{"compound": "wurtzite ZnO", "space_group": "P6_3mc, no. 186", "system": "vacancy–Cu defect pair (v_Zn–Cu_Zn), charge -1, spin 1, about Cs symmetry, nucleus: O with 1 Cu at 1.93 Å and 3 Zn at 1.96 to 2.00 Å, 1.93 Å from the atom with the most spin", "method": "r2SCAN on HSE06 geometries", "¹⁷O CQ [MHz]": 1.01, "Voronoi spin population of the atom [electrons]": 0.101}